Sm2CoAlO6 (space group R-3) by r²SCAN+U, Reuss's bound at 300 K -> Reuss-averaged bulk modulus at 300 K from r2SCAN with a Hubbard U correction 204.5 GPa